With BEEF-vdW on rescaled rev-vdW-DF2 geometries, we obtain for N diffusion into the Mo(111) surface (1.9 N/nm², most stable site at depth ≤ 2.15 Å → most stable site at 2.15–4.3 Å depth) an overall barrier (without zero-point energy) of 1.00 eV.
Calculations on outward hopping of atomic N at the Ta(110) facet (nitrogen at 1.6 atoms/nm², resurfacing from the most favorable site at most 2.15 Å deep to the most favorable surface site) with rev-vdW-DF2 yield an overall barrier (without zero-point energy) of 0.83 eV, a zero-point correction to the barrier of -0.03 eV and a rate prefactor (300 °C) of 8.9e+12 s⁻¹.